Calculated properties

Compound & Space group & System & Theory & Remark & Result \\
\hline
reaction CH3C(CH)N* + O* → CH2C(CH)N* + OH* on the Mo(111) surface & - & - & harmonic transition-state theory on optB88-vdW//rev-vdW-DF2 & the same calculation in rev-vdW-DF2 missed its lab check on barriers & log10 of the forward reaction rate per site in s⁻¹ at unit coverages and 200 °C 1.3; log10 of the forward reaction rate per site in s⁻¹ at unit coverages and 300 °C 3.2; log10 of the forward reaction rate per site in s⁻¹ at unit coverages and 400 °C 4.6; log10 of the reverse rate constant in s⁻¹ at 300 °C, per site at unit coverages 9.7 \\
tBuOH adsorbed on bare Ru(0001) & - & not dissociated, surface concentration 0.99E14 cm-2 & vdW-DF2 & - & length of the shortest adsorbate-to-surface O-Ru bond 2.39 Å \\
amorphous InGaZnO_x (In/Ga/Zn molar ratio 1/1/2) & - & In atom (neighbours O at 2.05, 2.19, 2.23, 2.24 and 2.37 Å; H at 1.78 Å; nearest metal Zn at 3.14 Å; 1.78 Å from the defect) at interstitial H (charge -1; as H on metal; nearest metals In at 1.8 Å, In at 2.0 Å, In at 2.9 Å, Zn at 3.0 Å and Zn at 3.0 Å) & LAK ΔSCF on r²SCAN geometries & not checked against measurements; a learned potential made the glass; usually not the lowest form at this charge; includes a lasting rearrangement of the glass; without the cell's charged background, about 0.2 eV higher per unit of positive charge & In 3d XPS binding energy shift vs. the mean over In atoms in the defect-free film -0.84 eV \\
As substituting for Si at the Σ5 (210)[001] symmetric tilt grain boundary in fluorite NiSi2 & - & substituting on the most compressed Si site, one solute atom per 1.30 nm² & r2SCAN & not checked against measurements & segregation energy relative to a substitutional site in bulk NiSi2 (negative = favorable segregation) 0.12 eV \\
FeB-type YNi & - & r2SCAN-relaxed structure, b < c < a & HSE06 & - & ρλ along the a axis at constant λ 13.3 ×10⁻¹⁶ Ω m²; ρλ along the b axis at constant λ 11.5 ×10⁻¹⁶ Ω m²; ρλ along the c axis at constant λ 26.1 ×10⁻¹⁶ Ω m²; resistivity-mean free path product ρλ in the constant-λ approximation (from the orientationally averaged conductivity) 15.0 ×10⁻¹⁶ Ω m² \\
gaseous InH(NEtMe)⁻ & - & singlet, anion of: (ethylmethylamido)hydridoindium & ωB97X-D3(BJ) & - & zero-point vibrational energy (ZPVE) 3.077 eV \\
trisilylamine adsorbed on Ir(111), with a quarter layer of O in fcc hollows (2×2) & - & not dissociated, surface concentration 0.98E14 cm-2 & rev-vdW-DF2 & at best metastable, as a reacted form is lower in r2SCAN+rVV10 & length of the shortest adsorbate-to-surface N-Ir bond 2.39 Å \\
gas-phase dissociation TiMeF3⁺ → TiMeF2⁺ + F & - & - & ωB97M-V//ωB97X-D3(BJ) & not checked against measurements & 0 K dissociation energy 4.02 eV \\
gaseous AlCl2(dmae)⁻ & - & doublet, anion of: dichloro(2-dimethylaminoethoxo)aluminium & ωB97X-D3(BJ) & the ion is at best metastable & shortest distance from the central aluminum atom to a ligand chlorine atom 2.236 Å; longest Al–Cl distance from the central atom to a ligand 2.247 Å; aluminum–oxygen distance 1.773 Å; aluminum–nitrogen distance 2.523 Å; Cl–Al–Cl valence angle 103 °; Cl-Al-N bond angle (min.) 87 ° \\
the gas-phase reaction NbCl5 + SiH4 → NbHCl4 + SiH3Cl & - & - & r²SCAN-D4//PBE0-D3(BJ) & not checked against measurements & heat of reaction at 298 K (ΔH, negative if exothermic) 30.8 kJ mol⁻¹ \\
gas-phase reaction ZrBr → Zr + Br & - & - & r²SCAN-D4//PBE0-D3(BJ) & not checked against measurements; spin-orbit coupling is treated only roughly; a ground state's spin is unsure & ΔH_diss(298 K) of the bond 433.1 kJ mol⁻¹ \\
Cu2O(100) with 5.6 bridging OH per nm² (a model of copper's native oxide) & - & HfCl4 adsorbed on a full inhibitor layer of (dimethylamino)trimethylsilane (bound by SiMe3(NMe2) + H* → SiC3H9* + C2H7N; 2.8 per nm²), 1.43 nm² cell & r²SCAN+rVV10 & - & shortest distance from the molecule's Hf to an inhibitor's H 2.91 Å; Δz of the precursor's Hf from the undisturbed layer's top heavy atom, positive above it 3.5 Å; q_Bader of the adsorbed molecule 0.00 e \\
the reaction 2 RuH2(PF3)4(g) + 9 SiH2Cl2(g) → Ru2Si3(s) + 6 SiHCl3(g) + 8 PF3(g) + 8 H2(g) & - & - & ωB97M-V with measured sublimation enthalpies and rev-vdW-DF2's formation energy of the solid & this method missed its lab check & Δ_rH(298 K) 0.10 eV \\
RhAl & Pm-3m & free-standing 0.74 nm thick (100) film, 5 atomic layers, both faces Al-terminated & r2SCAN & this method missed its lab check on elements' work functions; magnetic here, unlike the bulk, perhaps spuriously & WF 4.03 eV \\
titanium nitride (TiN) & - & Si substitutional on Ti (Si_Ti) & PBEsol & not checked against measurements & relaxation volume ΔV_rel -2.4 Å3; rate of change of formation energy with (001) in-plane biaxial tensile strain 72 meV/%; strain derivative of the defect formation energy under uniaxial tension along [100] 30 meV/% \\
Kr–In pair (neutral atoms, isolated) & - & sign convention: + for a positive In end, state: lowest found & scalar-relativistic r²SCAN & - & μ(R = 2.2 Å) -3.77 D; μ(R = 2.4 Å) -3.05 D; μ(R = 2.6 Å) -2.38 D; μ(R = 2.8 Å) -1.80 D; μ(R = 3 Å) -1.33 D; μ(R = 3.25 Å) -0.89 D \\
indium gallium zinc oxide (ZnInGaO4) & R3m, rhombohedral & Zr substitutional on Zn (Zr_Zn), ordered host, defect charge +2, defect density 1E20/cm³, carrier scattering of phonons omitted, direction-averaged & HSE06 (partly with r²SCAN force constants) + T-matrix and Boltzmann transport & the same calculation in r2SCAN missed its lab check on dopants that give free carriers; the defect's scattering is probably a little low; the real, disordered material conducts heat much less well & κ_L (300 K, boundary MFP 20 nm) 5.31 W/mK; κ_L (300 K, boundary MFP 100 nm) 9.26 W/mK; κ_L (300 K, boundary MFP 1000 nm) 15.6 W/mK \\
β-Si3N4 & P63/m & Na on Si's site & r2SCAN & the spin is unsure & N_unpaired (q = +3) 0.0; N_unpaired (q = +1) 0.0; N_unpaired (q = 0) 3; N_unpaired (q = -1) 2; N_unpaired (q = -2) 1; N_unpaired (q = -3) 0.0 \\
gaseous MoPhCl5 & - & - & PBE0-D3(BJ) & - & r(Mo-C) between the central atom and the ligand 2.113 Å; closest Mo-Cl separation between the central atom and its ligands 2.273 Å; longest molybdenum-chlorine distance from centre to ligand 2.357 Å; intrinsic atomic orbital partial charge on the central molybdenum 1.26 e; Bader charge of the central Mo atom 2.18 e \\
reaction GeH2(NH2)2(g) → GeH(NH2)2(g) + H(g) & - & - & PBE0-D3(BJ)//ωB97X-D3(BJ) & not checked against measurements & bond dissociation energy at 0 K 3.29 eV \\
Ti-doped tetragonal HfO2 (P42/nmc) with 12.5% of the cation sites substituted & - & cell and ions relaxed to zero stress, single Hf28Ti4O64 SQS cell & r2SCAN & not checked against measurements; the tetragonal cell is distorted, and is tetragonal only on average; the cell is held, and may deform if free & mean optical dielectric constant 4.87 \\
gas-phase adduct of MoOF4 with N2H4 preceding protonolysis to MoO(NH2NH)F3 and HF & - & spin-zero state & ωB97X-D3(BJ) & - & distance between the Mo and F atoms whose bond is broken in the reaction 1.86 Å; Mo-F MBO (bond broken on reaction) 0.87; distance between the H and N atoms whose bond is broken in the reaction 1.02 Å; H-N MBO (bond broken on reaction) 0.99; Mo–N distance (bond formed in the reaction) 2.39 Å; Mayer bond order (MBO) of the Mo–N bond created during the reaction 0.44 \\
methylated amorphous SiO2 with 2.8 × 10¹⁴ Si-CH3/cm² and 1.4 × 10¹⁴ OH/cm² (SiOCH model) & - & reaction O-H* + Ru(acac)3 → O-Ru(acac)2* + Hacac (Ru(acac)3 = tris(acetylacetonato)ruthenium) at a full inhibitor layer of bis(dimethylamino)dimethylsilane (bound by SiMe2(NMe2)2 + H* → SiC4H12N* + C2H7N; 0.7 per nm²), 1.45 nm² supercell & rev-vdW-DF2//r²SCAN+rVV10 & not checked against measurements; one patch of a glass that a learned potential made; the slab may have a lower form & energy of the transition state with respect to the separated reactants 1.57 eV; ΔE_rxn (separated reactants → adsorbed products) 1.07 eV; overall reaction energy, separated reactants to separated products 1.54 eV \\
single Ta_Si defect 2.7 Å beneath the Si-terminated IrSi(011) surface & - & axis convention b < a < c & rev-vdW-DF2 & a whole plane shifted sideways, so it may depend on the slab's size & vertical offset of Ta above the highest atoms of the clean substrate -2.37 Å; Ta displacement from the ideal lattice site 0.30 Å; Ta–Ir NN distance 2.47 Å; Ta–Si NN distance 2.93 Å; Bader charge on Ta 1.58 e; maximum displacement of the host atoms 0.52 Å \\
Rb–Te pair (neutral atoms, isolated) & - & energies in the center-of-mass system, collision at zero impact parameter, lowest state found & scalar-relativistic ωB97M-V & not checked against measurements & r_min at 1 eV 2.288 Å; r_min at 3 eV 2.146 Å; r_min at 10 eV 1.880 Å; r_min at 30 eV 1.573 Å; r_min at 100 eV 1.240 Å; r_min at 300 eV 0.951 Å \\
solid Al(C7H13N)Cl2H (SMILES of C7H13N: C1CN2CCC1CC2) & - & molecular crystal, space group P21/c, hypothetical packing copied from the Ga analogue & rev-vdW-DF2 & - & density 1.407 g/cm³; unit-cell length along the unique axis 15.717 Å; lowest non-acoustic phonon frequency at the Gamma point 26 1/cm \\
β-gallium oxide & C2/m, monoclinic & As substitutional on O (As_O), O site type: 3 × Ga at mean 1.87 Å, spin polarization 0 μB at q = +1 and 1 μB at q = 0, metastable minimum used for q = 0 & DD-r²SCAN & one charge is never the lowest (negative U) & E(+1/0) - E_VBM 4.30 eV; E_CBM - E(+1/0) 1.24 eV \\
Al/Ta co-doped tetragonal Hf0.5Zr0.5O2 (P42/nmc) with 3.12% Al and 3.12% Ta on the cation sites & - & cell and ions relaxed to zero stress, single Hf15Zr15AlTaO64 SQS cell & r²SCAN+rVV10 & not checked against measurements; the cell is held, and may deform if free & mean optical dielectric constant 4.90 \\
polar orthorhombic (Pca21) Hf0.5Zr0.5O2 with Ga on 6.25% of the cation sites and compensating vacancies on 1.56% of the O sites & - & stress-free, one quasi-random Hf15Zr15Ga2O63 cell, uniform polarization reversal with oxygen crossing the cation planes, through Pbcm & r²SCAN+rVV10 & this method missed its lab check; real films switch at far lower fields & intrinsic coercive field from the maximum slope of the switching path, forward 16.3 MV/cm; intrinsic coercive field for backward switching, from the steepest slope of the energy path 14.6 MV/cm \\
rutile germanium dioxide & - & Co substitutional on Ge (Co_Ge), global-minimum configuration found for each charge state & HSE06 & not checked against measurements & E(-1/-2) - E_VBM 3.14 eV; pressure coefficient of the (-1/-2) transition level relative to the valence band maximum 49 meV/GPa; d(E_C − E_T)/dp, -1/-2 level 4 meV/GPa \\
amorphous phase of HfSiO4 & - & one triplet O2 molecule, at one cell's bottleneck, in a ring of 3 Hf, 4 Si and 7 O atoms, centred 1.88 Å from the nearest atom of the undisturbed glass, closest contact O to O 2.37 Å, at the transition state & r²SCAN+rVV10 & a learned potential made the glass; bonds of the glass change; the search can miss sites where the gas takes an electron or reacts; the energy may include a settling of the glass & highest harmonic frequency of the guest (host atoms fixed) 1610 1/cm; 2nd highest harmonic vibrational wavenumber of the guest in the rigid glass 340 1/cm; harmonic wavenumber ν̃ of the 3rd highest guest mode in a rigid glass matrix 310 1/cm; 4th highest harmonic normal-mode frequency of the gas species with the glass network fixed 140 1/cm; 5th highest harmonic normal-mode frequency of the gas species with the glass network fixed 110 1/cm \\
amorphous InGaZnO_x (In/Ga/Zn molar ratio 10/1/1) & - & O atom (bonded to 4 In; 3.03 Å from the defect) at an O vacancy holding one H (charge -1; as H on metal; the missing O was bonded to 3 In; nearest metals Ga at 1.6 Å, In at 2.1 Å, In at 2.1 Å, In at 2.2 Å and In at 3.9 Å) & LAK on r²SCAN geometries & such values missed their lab check; a learned potential made the glass; it may ionize in a larger cell; metals trap two of the electrons, and in HSE06 such forms are almost never as stable as charge +1 & oxygen-17 quadrupolar coupling C_Q 2.65 MHz \\